Calculations on TaF5 adsorbed on silicon (100)-(2×1) terminated with one Cl per dimer atom (coverage 0.85 per nm², reacted: TaF5Cl (with Cl from the surface, on Si)) with r2SCAN+rVV10 (remark: not checked against measurements; counts from the monomer, though the vapour can be largely dimers; other products may be lower) yield a reactive adsorption energy from the gas (negative if exothermic) of -0.50 eV.
With r2SCAN, we obtain for Al_Si-Cl_C in 4H-SiC (4H polytype, charge +2, on the Si site with 4 C at 1.88 to 1.89 Å and the C site with 4 Si at 1.89 Å, atom: Cl with 3 Si at 2.27 Å and 1 Al at 2.38 Å, part of the defect) a QTAIM atomic charge of Cl in the ground state of -0.95 e.
Calculations on a Ga atom (bonded to 4 O at 1.81 to 1.88 Å) (the higher in coupling of 2 such) in non-crystalline Ga-Zn oxide of metal composition Ga:Zn = 1:2 (pristine structure from quench run 3) with r2SCAN with semicore states (remark: such values missed their lab check; a learned potential made the glass) yield a ⁷¹Ga NMR quadrupolar coupling parameter C_Q of 12.8 MHz.
Calculations on the gas-phase dissociation YCl2(NHtBu) → YCl(NHtBu) + Cl with ωB97M-V//ωB97X-D3(BJ) (remark: not checked against measurements) yield a 0 K bond dissociation energy of 5.46 eV.
With rev-vdW-DF2, we obtain for atomic F adsorbed on Ru/Si-terminated CsCl-type RuSi(110) precovered with 10.3 F per nm² (0.97 nm² cell) (remark: this method missed its lab check on clean surfaces; the surface itself rearranges; the layer rearranges into a lower form than its reference; an adsorbed state may be short-lived; the search may have missed a lower arrangement of the layer; may include a further rebuilding of the surface; the layer is metastable) an E_ad (negative = bound) of -4.31 eV and a ΔΔE_ads vs. clean surface (positive = weaker binding) of 0.40 eV.
With PBEsol, we obtain for Ni at the Σ9 (221)[1-10] symmetric tilt grain boundary in fcc Rh (substituting for Rh, 4.62 solute atoms per nm²) (remark: the functionals differ on the solute's moment) a m_Ni, magnetic moment of the Ni solute of 0.00 μB.
Calculations on an O atom (bonded to 1 In and 2 Ga; 3.11 Å from the defect) at interstitial H (charge -1; as H on metal; nearest metals Ga at 1.6 Å, In at 2.3 Å, In at 2.9 Å, In at 3.5 Å and In at 3.6 Å) in non-crystalline In-Ga oxide of metal composition In:Ga = 2:1 with r2SCAN (remark: such values missed their lab check; a learned potential made the glass; usually not the lowest form at this charge; includes a lasting rearrangement of the glass) yield a nuclear quadrupole coupling constant C_Q of ¹⁷O of 4.36 MHz and a η_Q of 0.28.
Calculations on N_O-N_O in hexagonal La2O3 (charge +1, spin 1/2, on the O site with 6 La at a mean 2.73 Å and the O site with 4 La at a mean 2.39 Å, about Cs symmetry, nucleus: La with 2 N at 2.34 to 2.70 Å and 5 O at 2.35 to 3.01 Å, 2.7 Å from the atom with the most spin, mean of 2 alike) with PBEsol on HSE06 geometries (remark: this charge is never the stable one; the isotropic part lacks core polarization) yield a ¹³⁹La isotropic hyperfine coupling constant of 0.14 MHz and an anisotropic HF constant b of ¹³⁹La (defined by A∥ = a + 2b) of 5.55 MHz.